DFT results

Li2HfF6 (P-31m), at 300 K by r2SCAN meta-GGA → ω at 50% κ_ph accumulation (100 nm grains) 79 cm⁻¹, ω at 90% κ_ph accumulation (100 nm grains) 226 cm⁻¹